With PBEsol (partly with r2SCAN force constants) + T-matrix and Boltzmann transport, we obtain for Ir on Al's site in wurtzite AlN (space group P63mc) (charge +2, no free-carrier scattering, 1e20 defects/cm³, averaged over directions) (remark: the same calculation in r2SCAN missed its lab check on dopants that give free carriers; the defect's scattering is probably a little low; from a small supercell, whose images affect the defect strongly) a lattice thermal conductivity at 300 K with defect scattering from force-constant changes only of 174 W m-1 K-1. Calculations on a 2D Ga2S3 monolayer of the α-In2Se3 structure type (at +1% biaxial strain, in a form with sixfold metals and the middle anion moved along a lattice vector, on the polar form's lattice) with r2SCAN+rVV10 (remark: not checked against measurements) yield an energy relative to the polar form of 72.98 meV per 5-atom cell.